Al1 Ge2 K1 O6 (#162) was studied in HSE06+D3, where its theoretical band gap equals 6.3 eV.
Within r2SCAN with independent particles and G0W0's gap, where absorption reaches 1 per μm, F8 Hg3 Mo1 O2 Ti1 (#7) (gap: G0W0, wavelength: 589, thickness: 500) (remark: by direct transitions alone, 0.04 eV above the indirect gap) is found to have a photon energy at which absorption reaches 1 per μm of 4.74 eV.